Calculated properties

Calculations on Sb substituting for Nb (next to 1 C and 5 N) in Ti5Nb3C2N6 in Pm (1 in 6) with HSE12s yield a DOS near E_F (about ±0.4 eV) of 0.309 states/eV per atom.
With HSE06, we obtain for the La_Ba defect in hexagonal BaPtZn in P6₃/mmc, hexagonal (site fraction 1/8) (remark: doubtful) a DOS near E_F (about ±0.4 eV) of 0.383 states/eV per atom.
With HSE06, we obtain for Hf2MnCo3 in R-3m a DOS near E_F (about ±0.4 eV) of 0.403 states/eV per atom, a spin polarization ratio near the Fermi energy of -0.93 % and a maximum site-projected spin moment of 3.448 μB.
With WC, we obtain for C substituting for N (next to 3 Nb and 3 Ta) in TaNbVN3 in P3m1 (16.7% C) a DOS near E_F (about ±0.4 eV) of 0.326 states/eV per atom.
Calculations on the Ga_Al defect (site 4 of 5) in trigonal Pt₃NiAl₅ in P3m1, trigonal (site fraction 1/20) with PBEsol yield a DOS near E_F (about ±0.4 eV) of 0.533 states/eV per atom.
With HSE06, we obtain for Ba2IrAgN in P4/mmm a DOS near E_F (about ±0.4 eV) of 0.336 states/eV per atom.
With r2SCAN, we obtain for a neutral Ge vacancy (next to 6 Fe and 3 Mn) in MnFeGe in P-62m (27-atom cell) a DOS near E_F (about ±0.4 eV) of 0.556 states/eV per atom, a spin polarization ratio near the Fermi energy of -52.32 %, a net spin magnetisation per cell of 49.51 μB and a maximum site-projected spin moment of 3.350 μB.
With LDA, we obtain for the Hf_Nb defect (14-fold site) in orthorhombic Nb₃N in Pnma, orthorhombic (site fraction 1/24) a DOS near E_F (about ±0.4 eV) of 0.570 states/eV per atom.
Calculations on the Li_Ni defect in orthorhombic NiCuSn₂ in Pmma, orthorhombic (site fraction 1/8) with LDA yield a DOS near E_F (about ±0.4 eV) of 0.475 states/eV per atom.
Calculations on Al2B2Sb3As in Cm with LDA yield a DOS near E_F (about ±0.4 eV) of 0.107 states/eV per atom.
Calculations on trigonal BaMgZn₂Ga₂ in P-3m1, trigonal with r2SCAN yield a DOS near E_F (about ±0.4 eV) of 0.410 states/eV per atom.
Calculations on monoclinic Pd₃NiSi₂Ge₂ in Pm, monoclinic with optB88-vdW yield a DOS near E_F (about ±0.4 eV) of 0.304 states/eV per atom.